formula & method & remark & reaction enthalpy at 298 K [kJ/mol] \\
\hline
the gas-phase reaction Ti(OMe)4 + H2O → Ti(OH)(OMe)3 + MeOH & ωB97M-V//PBE0-D3(BJ) in PySCF & not checked against measurements & 9.1 \\